When a surface Ga atom (bonded to 4 O; 1.6 Å below the adsorbate-free surface's top heavy atom) beside the adsorbed product of the step O-H* + O-GaMe2* → (O)2GaMe* + CH4 (earlier: GaMe3 binds at O-H and loses Me as CH4) on amorphous InGaZnO4 with 6.9 OH groups/nm² (adsorbed at a surface density of 0.86 × 10¹⁴ per cm²) is calculated with r2SCAN ΔSCF on r2SCAN+rVV10 geometries (remark: its lab check passed, but had no case like this; one small patch, and a learned potential made the glass; the surface is metastable, as it has a lower form; its calibration, in a metal, may not carry over; the product may have lower forms), the Ga 2p3/2 core-electron binding energy (CEBE) from the adsorbate-free substrate's vacuum level on a scale anchored to one measured line is 1121.94 eV.